Computed values

Compound & Symmetry & Case & Functional & Calculated E$_{g}$ [eV] & experiment \\
\hline
Ge$_{2}$SbPTe$_{6}$ & Pm & - & rev-vdW-DF2 & 0.00 & - \\
MgCN$_{2}$ & R$\bar{3}$m & - & evGW0@r2SCAN & 6.68 & - \\
Bi$_{4}$SnSiO$_{10}$ & Cm & - & SCAN & 2.59 & - \\
rock salt NpN & - & - & DFT-HSE06 & 0.00 & band gap 0 eV (NaCl type, metallic, no gap) \\
(110) SrScAgSSe$_{2}$ surface & Cmcm & 11.5 Å film & HISS & 2.69 & - \\
(001) VNbO$_{4}$ surface & C2/m & 12.5 Å film & GAM & 0.00 & - \\
(001) CdZrF$_{6}$ surface & Fm$\bar{3}$m & 16.9 Å film & WC & 5.51 & - \\
Al$_{3}$B$_{3}$N$_{3}$SbP$_{2}$ & P31m & - & DD-RSH-CAM & 1.20 & - \\